Calculated properties

BaYbCu2Se2F2 in P4mm / GGA-PBEsol (remark: doubtful: the pseudopotential, basis or grid may have caused an error) / ⟨d⟩ from the Yb site to its 4 NNs: 2.275 Å